DFT results

r2SCAN+rVV10 predicts that orthorhombic Ba2CaGa2N4 (Pnna, orthorhombic) has a cell volume per atom of 16.7 Å³ per atom.
r²SCAN predicts that tetragonal Ba5Ge3 (I4/mcm, tetragonal) has a formation enthalpy of -0.64 eV atom⁻¹.
r²SCAN gives cubic AgIrO3 (F-43m, cubic) a bulk modulus K of 163 GPa.
DD-r2SCANH with spin-orbit coupling predicts that orthorhombic LiBaScS3 (Cmcm, orthorhombic) has a DD-r²SCANH E_g(min. direct) − E_g(fundamental) of 0.26 eV.
r²SCAN predicts that rhombohedral Ti16Ru15Sb (R3m, rhombohedral) has a formation enthalpy of -0.75 eV atom⁻¹.
r2SCAN+D4 predicts that rhombohedral Li14Pt3Au2B10C10 (R-3m, rhombohedral) (without spin polarization) has a cell volume per atom of 9.3 Å³ per atom.
r2SCAN+rVV10 gives CsHf4N5 (R-3m) a crystallographic density D_x of 11.17 g/cm3, an E_coh of 6.86 eV atom⁻¹ and a DOS at E_F of 0.17 per eV per atom.
r²SCAN gives rhombohedral SrLaHf2N4 (R-3m, rhombohedral) a calculated energy gap of 0.00 eV.
r²SCAN gives cubic WO3 (Fd-3m, cubic) a calculated energy gap of 3.01 eV. As measured, WO3 (P21/c) has a band gap of 2.7 eV (n-type).
r2SCAN+rVV10 predicts that the (310) surface of SrCaBe2O4 (I-4) has a surface energy per unit area of 0.81 J/m2.
r²SCAN predicts that KTi6C4O4 (P21/m) has a specific surface energy of the easiest face in its most favourable termination of 0.45 J/m2.
r2SCAN+U predicts that triclinic Y11W12SbO48 (P1, triclinic) has a cell volume per atom of 13.1 Å³ per atom.
r2SCAN+rVV10 gives Cs2Li2BeAl2As4 (Ibam) a formation enthalpy of -0.65 eV atom⁻¹.
r²SCAN predicts that cubic Hf3Ni3Sb4 (I-43d, cubic) has a total magnetic moment per atom of 0.00 μ_B/atom.
r2SCAN+rVV10 gives monoclinic Cd8Sb2Te5 (C2/c, monoclinic) a bulk modulus K of 42 GPa.
the study of a defect in HSE06 (with r2SCAN's lattice and size correction) predicts that an oxygen-site vacancy in double perovskite Ba2InNbO6 has a donor level below the CBM (HSE06) of 2.02 eV, a HSE06 defect acceptor level above the VBM of 4.25 eV and an energy distance from the anion vacancy's deepest charge transition level to the closer band edge with the HSE06 hybrid functional of 2.02 eV.